With r2SCAN meta-GGA, we obtain for Ru (elemental ruthenium) (P6₃/mmc) (under (11-22)[11-2-3] shear, all other stress components relaxed) a volume change (at 19.2% shear strain) of 2.8 % and a volume change (at 21% shear strain) of 3.1 %.

With r2SCAN meta-GGA, we obtain for Ge (germanium) (Fd-3m) (under uniaxial strain perpendicular to (110), in-plane lattice parameters fixed) a volume change (at 18% tensile strain) of 18.0 %, a volume change (at 21% tensile strain) of 21.0 %, a volume change (at 24% tensile strain) of 24.0 %, a volume change (at 27% tensile strain) of 27.0 % and a volume change (at 30% tensile strain) of 30.0 %.

With r2SCAN meta-GGA, we obtain for TaN (tantalum(III) nitride) (Fm-3m) (under uniaxial tension along [111], all other stress components relaxed) (remark: in r2SCAN the structure is unstable, or nearly so, even before it's strained) a volume change (at 60% tensile strain) of 32.9 %.

With r2SCAN meta-GGA, we obtain for InP (indium monophosphide) (F-43m) (under negative hydrostatic pressure) a volume change (at 12% mean linear strain) of 40.5 %, a volume change (at 14% mean linear strain) of 48.2 %, a volume change (at 16% mean linear strain) of 56.1 % and a volume change (at 18% mean linear strain) of 64.3 %.

With r2SCAN meta-GGA, we obtain for RuAl (ruthenium monoaluminide) (Pm-3m) (stretched along [111] with all other stress components relaxed to a constant 4 GPa hydrostatic pressure, stress and strain in excess of their hydrostatic values) (remark: run without spin, though a magnetic state lies lower at the highest stress) a volume change (at 1% tensile strain) of 0.5 %, a volume change (at 2.5% tensile strain) of 1.2 %, a volume change (at 5% tensile strain) of 2.4 %, a volume change (at 7.5% tensile strain) of 3.6 %, a volume change (at 10% tensile strain) of 4.7 % and a volume change (at 12.5% tensile strain) of 5.7 %.

With r2SCAN meta-GGA, we obtain for TiSi₂ (titanium disilicide) (Fddd) (C54 cell with b < a < c, [100] tension with full relaxation of lateral and shear stresses) a volume change (at 1% tensile strain) of 0.9 %, a volume change (at 2.5% tensile strain) of 2.3 %, a volume change (at 5% tensile strain) of 4.6 %, a volume change (at 7.5% tensile strain) of 6.8 %, a volume change (at 8.8% tensile strain) of 7.9 % and a volume change (at 10% tensile strain) of 9.0 %.

Calculations on GaN (gallium mononitride) (P6₃mc) (WZ, (10-11)[-12-10] shear loading, other σij = 0) with r2SCAN meta-GGA yield a volume change (at 1.4% shear strain) of 0.0 %, a volume change (at 3.5% shear strain) of 0.0 %, a volume change (at 7% shear strain) of -0.1 %, a volume change (at 10.5% shear strain) of -0.3 %, a volume change (at 14% shear strain) of -0.5 % and a volume change (at 17.5% shear strain) of -0.8 %.

Calculations on Al₂O₃ (aluminum(III) oxide) (R-3c) (α-Al2O3 structure type, compressed along [10-10] under uniaxial stress conditions) with r2SCAN meta-GGA yield a volume change (at 12% compressive strain) of -6.6 %, a volume change (at 14% compressive strain) of -7.8 %, a volume change (at 16% compressive strain) of -8.9 % and a volume change (at 18% compressive strain) of -10.2 %.